According to ωB97X-D3(BJ), the reactant complex of the gas-phase ligand exchange CoCp(CO)2 + AlH3 → CoH(CO)2 + AlH2Cp (multiplicity: singlet) has an entropy at 298 K and 1 bar relative to the separated reactants of -159.8 J/(mol K), a Co-Al distance (additional bond between the two reactants) of 2.61 Å, a Co-Al Mayer bond order (additional bond between the two reactants) of 0.29 and a total Hirshfeld charge on the first reactant's atoms of 0.33 e.
According to CCSD(T)//ωB97X-D3(BJ), the Ru(NH2) + Cl⁻ channel of DEA to gaseous RuCl(NH2) (remark: not checked against measurements) has a thermochemical threshold energy at 0 K of 0.66 eV.
According to ωB97X-D3(BJ), gaseous B(PH3) (name: (phosphine)boron) (remark: a ground state's spin is unsure) has a B-P distance of 2.047 Å.
According to B2GP-PLYP-D3(BJ)//ωB97X-D3(BJ), the gas-phase dissociative ionization e⁻ + BMeCl2 → BMeCl + Cl⁺ + 2 e⁻ (remark: not checked against measurements) has a thermochemical threshold energy at 0 K of 18.02 eV.
At the DFT-HSE06 level, oxygen vacancy with 2 incorporated fluorine atoms near the interface of amorphous SiO2 on amorphous InGaZnO4 (0.7 Å into the a-InGaZnO4 from interface 2) (remark: one site in one model; a lower structure may be missing; not checked against measurements) shows a binding energy (positive if bound) relative to 2 free F atoms (Fermi level at the VBM of amorphous InGaZnO4) of 3.95 eV, a binding energy (positive if bound) relative to 2 free F atoms (Fermi level at mid-gap of amorphous InGaZnO4) of 6.57 eV and a binding energy (positive if bound) relative to 2 free F atoms (Fermi level at the CBM of amorphous InGaZnO4) of 9.20 eV.
At the DFT-PBEsol level, B substituting for Si at the (011) twin boundary in MnP-type NiSi (one solute atom per 0.66 nm²) (remark: not checked against measurements) shows a Rice-Wang change in the work of separation per solute atom (negative if embrittling) (solute at its most stable site on either fracture surface) of -0.55 eV.
At the r²SCAN on r²SCAN+rVV10 geometries level, a C atom (in C2H3O2; bonded to 2 O and C) of reacted acetic acid (split into C2H3O2 (on Hf) and H (on O)) on clean (-111)-oriented monoclinic HfO2 surface (adsorption density 0.76 nm⁻²) (remark: other products may be lower; less sure, as electrons probably drifted into a level that the hole pulls down) shows a Bader charge of C (with the core hole, counting its charge) of 0.48 e and an adsorbate's gain of Bader electrons with the core hole (which overstates the charge transfer) of 0.30.
According to DFT-r2SCAN, hydrogen interstitial (H_i) in amorphous Ga-Zn oxide with Ga:Zn = 1:2 (156-atom supercell, sample 6) (remark: a learned potential made the glass; not checked against measurements; the RPA puts such levels lower in energy) has a transition level below conduction band (+1/-1, between each charge's most stable site, counting only the hydride at -1) of -0.40 eV and a transition level below conduction band (+1/-1, between each charge's most stable site) of -0.40 eV.
According to DFT-r2SCAN, amorphous LaAlO3 with one added Mg atom (defect charge 0, energetically preferred site of each cell, arithmetic mean over cells) (remark: this method missed its lab check; a learned potential made the glass; charge or spin leaves the guest in some cells) has a distance from Mg to its nearest atom of 1.96 Å.
According to DFT-r2SCAN, Sn at the coincidence interface of Cu(111) with N-terminated TiN(111) (one solute atom per 0.66 nm², matched at 4:3 surface cells, rotated by 30°, TiN strained by -2.4% and -2.4%) (remark: this method missed its lab check; an idealized interface, with no sites tried inside the TiN) has a Rice-Wang change in the work of separation per solute atom (negative if embrittling) (solute on the TiN fracture surface) of -2.56 eV and a change in the work of separation per area (solute on the TiN fracture surface) of -0.62 J/m².
According to r²SCAN + Boltzmann transport with a constant relaxation time, CaPdIn2 [Cmcm, #63] (r2SCAN-relaxed structure, a < c < b) (remark: this method missed its lab check on Hall coefficients for a constant mean free path; a component's sign depends on the scattering that is assumed) has an ordinary weak-field Hall coefficient at 295 K (negative if electron-like) (field along a) of -0.368 ×10⁻¹⁰ m³/C, an ordinary weak-field Hall coefficient at 295 K (negative if electron-like) (field along b) of 3.40 ×10⁻¹⁰ m³/C, an ordinary weak-field Hall coefficient at 295 K (negative if electron-like) (field along c) of 1.36 ×10⁻¹⁰ m³/C and an ordinary weak-field Hall coefficient at 295 K (negative if electron-like) (averaged over directions) of 1.46 ×10⁻¹⁰ m³/C.
According to LAK on r²SCAN geometries, an In atom (bonded to 5 O; 3.99 Å from the defect) (the higher in coupling of 2 such) at an O vacancy (charge +2; the missing O was bonded to 2 In, 1 Ga and 1 Zn; nearest metals Ga at 2.1 Å, In at 2.3 Å, Zn at 2.5 Å, In at 2.7 Å and Ga at 3.6 Å) in a-In–Ga–Zn–O with cation ratio In:Ga:Zn = 1:3:2 (remark: such values missed their lab check, which had only other elements; a learned potential made the glass; includes a lasting rearrangement of the glass) has a quadrupole coupling C_Q of ¹¹⁵In of 344 MHz.
At the harmonic transition-state theory on rev-vdW-DF2 level, the surface reaction CH2C(CH)CH2_ads → CH2CCH2_ads + CH_ads on tetragonal WSi2(112), Si termination (remark: this method missed its lab check on barriers; the surface itself rearranges; the barrier may be too low, as DFT didn't follow the whole path) shows a log10 of the backward rate constant in s⁻¹ (300 °C, per site at unit coverages) of 1.6.
At the HSE06-D3(BJ)//r²SCAN+rVV10 level, the etch step Cl2(g) → Cl (held as an anion, near the surface but with no covalent bond to it) + Cl (on the site's own Si and its neighbour Si), with the surface's Si-Si (the named bond) parted (the first reaction of Cl2 near the Si-Si dimer bond of (*Si)2(*SiCl)SiCl) on Si(100)-(2×1), with one Cl on each dimer atom (1.18 nm² cell) (remark: r2SCAN+rVV10 missed its lab check on barriers; another bond may react more easily) shows an activation barrier (from the adsorbed state) of 0.79 eV, a transition-state energy (relative to the separated reactants) of 0.60 eV, a reverse barrier of 0.64 eV and an overall barrier (largest rise from any state to a later one) of 0.79 eV.
At the DD-PBE0 on HSE06 geometries level, Co on the Ga site (Co_Ga) in monoclinic gallium oxide (charge +1, spin 1/2, on the Ga site with 6 O at a mean 2.00 Å, about Cs symmetry, nucleus: Ga with 4 O at 1.82 to 1.90 Å, 3.3 Å from the atom with the most spin) shows a quadrupole coupling eQVzz/h of ⁶⁹Ga of 18.4 MHz and a net spin on the atom (in its Voronoi cell) of 0.002 electrons.
At the scalar-relativistic MP2 level, a free pair of neutral aluminum and calcium atoms (zero of energy at infinitely separated atoms, lowest electronic state obtained) (remark: not checked against measurements) shows an interaction energy (1.8 Å apart) of 5.758 eV, an interaction energy (2 Å apart) of 3.196 eV, an interaction energy (2.2 Å apart) of 1.611 eV, an interaction energy (2.4 Å apart) of 0.699 eV and an interaction energy (2.6 Å apart) of 0.308 eV.
According to RPBE-D3//r²SCAN+rVV10, bare m-ZrO2(-111) with adsorbed HF (intact molecule, surface coverage 0.75 nm^-2) (remark: not checked against measurements; at best metastable, as a reacted form is lower in r2SCAN+rVV10) has an adsorption energy (negative if bound) of -0.19 eV.
According to DFT-r2SCAN, an In atom (neighbours O at 2.07, 2.08, 2.10, 2.14 and 2.26 Å; nearest metal Zn at 2.96 Å; 5.43 Å from the defect) at an O vacancy holding one H (charge 0; as H on metal; the missing O was bonded to 1 In and 3 Zn; nearest metals Zn at 1.7 Å, Zn at 1.9 Å, Zn at 2.6 Å, In at 2.7 Å and Ga at 3.2 Å) in amorphous-phase InGaZnO4 (remark: a learned potential made the glass; this form is never the stable one in HSE06) has a net s spin on the atom (in its PAW sphere) of 0.004 electrons, a net p spin on the atom (in its PAW sphere) of 0.001 electrons and a net d spin on the atom (in its PAW sphere) of 0.001 electrons.
At the PBEsol on r²SCAN geometries level, amorphous Ru50Ta50 with one added Mo atom (relaxation started from the biggest holes in the network, averaged over sites) (remark: not checked against measurements; a learned potential made the glass) shows a solution energy (against bulk Mo) of 0.47 eV and a solution energy at the easiest hop's saddle (against bulk Mo) of 2.09 eV.
At the harmonic transition-state theory on r²SCAN+rVV10//rev-vdW-DF2 level, H atom transfer from adsorbed SiHI2 to the Si-terminated C54-TiSi2(111) surface, leaving SiI2* (remark: the same calculation in rev-vdW-DF2 missed its lab check on barriers) shows a log10 of the forward rate constant in s⁻¹ (200 °C) of 9.8, a log10 of the forward rate constant in s⁻¹ (300 °C) of 10.3, a log10 of the forward rate constant in s⁻¹ (400 °C) of 10.7 and a log10 of the backward rate constant in s⁻¹ (300 °C, per site at unit coverages) of 9.3.
According to HSE06 (partly with r²SCAN force constants) + T-matrix and Boltzmann transport, Sb on a lattice site (Sb_Ge) in germanium (Ge) (N_defect = 1e20 cm^-3, charge state +1, free-carrier scattering omitted) (remark: the same calculation in r2SCAN missed its lab check on dopants that give free carriers) has a mean phonon-defect scattering rate from the mass change alone (0.5 THz) of 0.0049 ns⁻¹, a mean phonon-defect scattering rate from the mass change alone (1 THz) of 0.098 ns⁻¹, a mean phonon-defect scattering rate from the mass change alone (1.5 THz) of 0.85 ns⁻¹, a mean phonon-defect scattering rate from the mass change alone (2 THz) of 9.2 ns⁻¹, a mean phonon-defect scattering rate from the mass change alone (3 THz) of 8.9 ns⁻¹ and a mean phonon-defect scattering rate from the mass change alone (4 THz) of 3.7 ns⁻¹.
According to rev-vdW-DF2 on r²SCAN+rVV10 geometries, one Na atom on free-standing pristine monolayer h-BN, at 6% biaxial tension (remark: the same calculation in r2SCAN+rVV10 missed its lab check) has a binding energy (at its deepest site, against the free atom, positive if bound) of 0.16 eV and an energy relative to the free atom (at the transition state for passing through) of 6.91 eV.
At the PBEsol + Boltzmann transport with electron-phonon scattering level, β-LiAg [Pm-3m, #221] (remark: the same calculation in r2SCAN missed its lab check on Hall coefficients for a constant mean free path) shows an ordinary weak-field Hall coefficient at 295 K (negative if electron-like) of -0.639 ×10⁻¹⁰ m³/C and a phonon-limited Hall mobility at 295 K of 8.9 cm²/(V s).
At the transition-state theory on HSE06-D3(BJ)//r²SCAN+rVV10 level, the reaction O-H* + MoO2Cl2 → O-MoO2Cl* + HCl at a full inhibitor layer of butylamine (bound by BuNH2 + OH* → C4H10N* + H2O; 3.6 per nm²) on non-crystalline Al2O3 with 7.2 surface OH groups per square nanometer (surface cell area 1.11 nm², p = 10 Pa) (remark: not checked against measurements; an unconfirmed saddle; one patch of a glass that a learned potential made; the slab has a lower form; with estimated vibrations) shows a Arrhenius activation energy of the reaction from the adsorbed state (400 °C) of 0.65 eV, a log10 of the rate constant of the reaction from the adsorbed state in s⁻¹ (400 °C) of 8.4, a log10 of the reverse rate constant in s⁻¹ (400 °C) of 11.7 and a log10 of the reaction probability per collision (400 °C) of -1.1.